DFT results

* ZnHg₄S₃Se₂ (space group R3m): DFT (r2SCAN) lowest optical phonon at the zone centre (negative if imaginary) 15.63 cm⁻¹
* copper cadmium germanium sulfide (space group I4̄), in the Cu₂ZnGeS₄ lattice: DFT (r2SCAN) lowest optical phonon at the zone centre (negative if imaginary) 59.48 cm⁻¹
* 2H-tantalum disulphide, [112̄0] axis strained uniaxially by +3%: BEEF-vdW lowest optical phonon at the zone centre (negative if imaginary) 13.79 cm⁻¹
* SnHgSr (space group P6₃mc), +2% axial strain along [0001] at fixed cross-section: hybrid DFT (HSE06) lowest optical phonon at the zone centre (negative if imaginary) 43.18 cm⁻¹